## silicon carbide (space group P6₃mc), (101̄0) slab, terminated by SiC (out of Si₅C₅), with Si₄C₄ (out of Si₅C₅) and Si₆C₆ beneath
r²SCAN results
shift of the outer Si atoms toward the vacuum, relative to the slab midplane: -0.20 Å
shift of the outer C atoms toward the vacuum, relative to the slab midplane: -0.16 Å